1. GaRhZr (space group P-62m, no. 189): HSE06 hybrid DFT enthalpy of formation -1.02 eV atom⁻¹
2. WAs2 (space group Cmc21, no. 36): WC (remark: doubtful: it includes the strain energy of another functional's geometry) enthalpy of formation -0.05 eV atom⁻¹